Simulation summary

Q: What does r2SCAN+rVV10 give for the reaction Si-O + CH3OH → Si-OCH3 + H-O of one molecule with one Si-O bond in amorphous SiOCN network in which 11% of the atoms are hydrogen (simulation cell Si40O40N18C10H14) (at one 1.68 Å bond picked for a low product, with the attacked Si bonded to 2 O, 1 N and 1 C, and the leaving O to 2 Si at an angle of 153° to the bond) (remark: not checked against measurements; the glass is a bond-switching model)?
A: The insertion energy of the intact molecule from the gas phase to a site beside the bond in the empty glass is -0.76 eV.

Task: estimate the harmonic transition-state theory on rev-vdW-DF2 result for transfer of the Cp ring from adsorbed Al(N(CH3)2)2(Cp) to the Al-terminated RuAl(100) surface, leaving Al(N(CH3)2)2* (remark: this method missed its lab check on barriers; an adsorbate's ring lies on the surface, and has nearly left its metal).
Answer: log10(k_f/s⁻¹) at 200 °C 9.7, log10(k_f/s⁻¹) at 300 °C 10.5 and log10(k_f/s⁻¹) at 400 °C 11.1

Task: estimate the DFT-r2SCAN result for C on O's site next to Ca on Al's site in α-Al2O3 (R-3c) (in its lowest form at each charge) (remark: not checked against measurements).
Answer: Ω_rel for q = -1 with E_F at the valence-band maximum 17.7 Å³ and ΔV_rel (q = -1, E_F = E_C) 9.8 Å³

Q: What does optB86b-vdW on r2SCAN geometries give for Ca migration by the vacancy mechanism in WC (P-6m2) (on W's site, paired with a vacancy of W, rich limits set by the pure elements or spontaneous vacancies, ignoring other compounds) (remark: the same calculation in r2SCAN missed its lab check; may not be converged with the cell's size; diffusion in real samples may be far faster)?
A: The E_a for diffusion, equilibrium c_v, W-rich is 9.45 eV and the E_a for diffusion, equilibrium c_v, C-rich is 8.96 eV.

Q: What does r2SCAN+rVV10 give for the etch reaction MgO(s) + 2 HCl(g) + en(g) → MgCl2(en)(g) + H2O(g) (en = ethylenediamine) of bulk MgO (Fm-3m)?
A: The overall reaction energy, normalised to the number of atoms removed is -0.81 eV.

Task: estimate the PBE0-D3(BJ)//ωB97X-D3(BJ) result for the gas-phase reaction of CpNi(η³-C3H5) with GeH4 to give CpNiH and GeH3CH2CHCH2 (remark: not checked against measurements).
Answer: ΔH‡ (298 K, triplet path, vs. separated reactants) 110.1 kJ/mol

Task: estimate the LAK on r2SCAN geometries result for an O atom (neighbours Ga at 1.84 Å (which has 4 O), Ga at 1.85 Å (3 O), Zn at 1.97 Å (4 O); 3.04 Å from the defect) at an O vacancy with one H 4.3 Å away (charge 0; as H on metal; the missing O was bonded to 3 Ga; the metals nearest to the vacant site are Ga at 1.7 Å, Zn at 2.0 Å, In at 2.1 Å, Ga at 3.1 Å and Zn at 3.4 Å) in a-InGaZnO (In:Ga:Zn = 1:4:1) (remark: not checked against measurements; a learned potential made the glass; this form is never the stable one in HSE06).
Answer: ¹⁷O isotropic hfcc -51.6 MHz, smallest-magnitude principal value of the ¹⁷O hyperfine tensor -36.6 MHz, intermediate-magnitude principal component of the oxygen-17 hyperfine interaction -36.8 MHz and ¹⁷O HFC tensor principal value of greatest magnitude -81.3 MHz

Q: What does r2SCAN+rVV10//rev-vdW-DF2 give for the reaction CH3NH2* → CH2NH2* + H* on Si-terminated Mo5Si3(110) (remark: not checked against measurements)?
A: The ΔE of reaction with adsorbates at infinite separation is -0.18 eV.

Task: estimate the r2SCAN+rVV10 result for AlN with dual cation substitution by Zn (8.33%) and Zr (8.33%) in the layered-hexagonal (h-BN-type) phase, layers held planar (epitaxial constraint: wurtzite-phase (0001), biaxial strain -3%, single quasirandom configuration, Al40Zn4Zr4N48).
Answer: average AIM (Bader) charge of Al 2.52 e, average AIM (Bader) charge of Zn 1.08 e, average AIM (Bader) charge of Zr 2.28 e and average AIM (Bader) charge of N -2.38 e

Q: What does r2SCAN+rVV10 give for a ZrS2 monolayer on a polar single-layer CuGaP2Se6 substrate (ZrS2(√3×√3)/polar layer(1×1), interlayer twist 30°, polar layer strained to commensurability, its Cu side at the interface, its dipole toward the interface) (remark: not checked against measurements)?
A: The valence band offset (ZrS2 VBM minus polar-layer VBM) is -1.026 eV, the valence-band maximum (VBM) energy of ZrS2 aligned to the vacuum beneath the polar layer is -7.052 eV, the conduction band edge difference (ZrS2 minus polar layer) is -0.712 eV and the conduction-band minimum (CBM) energy of ZrS2, with the vacuum level below the polar layer set to zero is -5.513 eV.

Task: estimate the r2SCAN+rVV10 result for a gain peak (mostly the antisymmetric deformation of CH3 bonded to Si) in the infrared difference spectrum (after less before, reacting groups only, field normal to the surface, 20 cm-1 line width) of the step SiH3CH3(g) → SiH2CH3* + H* (at the two atoms of one dimer (bare Ge and bare Ge)) on pristine Ge(001)(2×1) (2.6 nm² surface cell) (remark: not checked against measurements; the product may have lower forms).
Answer: per-cell gain in infrared absorption intensity, given as that of one equally tall line 4.1 km/mol

Q: What does optB88-vdW on rev-vdW-DF2 geometries give for an ordered monolayer of the carboxylic acid C13H10O2 (R-COOH → RCOO* + ½ H2, R = biphenyl-4-yl) on bare (111)-oriented nickel surface (3.85 molecules/nm², 2 per cell) (remark: not checked against measurements; noisy by about 0.05 eV)?
A: The bare-surface work function Φ_0 is 5.39 eV.